Calculated properties

crystal; symmetry; case; method; theoretical smallest direct gap [eV]; energy relative to the unstrained cell [meV/atom]; mean in-plane stress, positive in tension [GPa]
Sr2Ba2P2O; I4/mmm, tetragonal; -1% biaxial strain in the (001) plane; HSE06; 1.227; 2.153; -1.242